Calculated properties

the study of doping limits (r²SCAN, against HSE06's band edges) gives orthorhombic Zr3WN6 (#36) a n-type doping limit below the conduction-band bottom of -0.157 eV and a p-type doping limit above the valence-band top of 1.14 eV.
r2SCAN gives Pd4SnAs (P21/m) a volume of 16.6 Å³ per atom.
the study of doping limits (r²SCAN+rVV10, against HSE06's band edges) predicts that HgCd3Se4 (Pmn21) has a n-type doping limit below the conduction-band bottom of -0.526 eV.
LDA gives fluorite-type PtSn2 (Fm-3m) a density of 10.93 g/cm³, an energy above competing phases of -15 meV/atom and a states at Fermi level of 0.33 per eV per atom.
r2SCAN gives monoclinic AuV47N24 (#8) a bulk modulus of 281 GPa.
r2SCAN gives tetragonal Mg16FeCo15Ge16 (#121) a volume of 15.3 Å³ per atom.
r2SCAN gives rhombohedral Zr2VAl3 (#166) a density of 4.86 g/cm³, an energy above competing phases of -28 meV/atom, a cohesive energy of 5.00 eV/atom and a states at Fermi level of 0.22 per eV per atom.
r²SCAN+rVV10 predicts that monoclinic Sc3In6Zr6CTe18 (#8) (without spin polarization) has a formation energy of -0.81 eV per atom.
r2SCAN predicts that tetragonal CaZrMn4Si4 (#123) has a net magnetic moment of 0.00 μB per atom.
r2SCAN gives monoclinic La2O2(O2) (#12) a density of 6.06 g/cm³ and an energy above competing phases of -71 meV/atom.
r2SCAN gives orthorhombic SrGa2B2O7(001) surface (#63) a surface energy of 1.05 J/m².
r2SCAN gives monoclinic Mg2RhGe2(20-1) surface (#12) a surface energy of 0.85 J/m².
HSE06 predicts that tetragonal Ca3MgSe4 (#123) has a calculated least direct gap of 2.95 eV and a calculated band gap with spin-orbit coupling of 2.80 eV.
r2SCAN gives Sc5TeSe4 (Immm) an elongation of the equilibrium shape of 1.03, a flatness of the equilibrium shape of 1.14, a share of the equilibrium shape on its main form of face of 30 %, a mean surface energy of the equilibrium shape of 0.48 J/m², a formation energy of a 5 nm particle of -1.583 eV per atom and a sphericity of the equilibrium shape of 0.87.
r2SCAN gives orthorhombic CdAlSbS (#33) a bulk modulus of 54 GPa.
HSEsol predicts that 4H-silicon carbide has a formation energy of -0.31 eV per atom. In experiments on it, the formation enthalpy is -66.6 kJ/mol (4H).